a tin adatom on palladium (111) was studied in DFT (PBEsol), where its minimum adatom–Pd distance at the TS of the lowest-barrier hop equals 2.52 Å, its saddle-point height over the outermost atom of the clean surface, lowest-energy hopping path equals 2.00 Å, its Bader charge at the saddle point of the lowest-barrier hop equals 0.66 e and its abs(ms) of the adatom from Hirshfeld partitioning, saddle point of the lowest-barrier hop equals 0.00 μB.